crystal; space group; system; functional; result
rhombohedral Pt2Ti2GeSi; R3m, No. 160; under biaxial strain of -2% in the (0001) plane; r²SCAN; out-of-plane strain ε⊥ for the (0001) orientation 1.571 %
tetragonal AgCuSr2; P4/mmm, No. 123; -; LDA; "density of states within about 0.2 eV of the Fermi energy 0.715 states/eV per atom; average Fermi velocity 5.017 10⁵ m/s"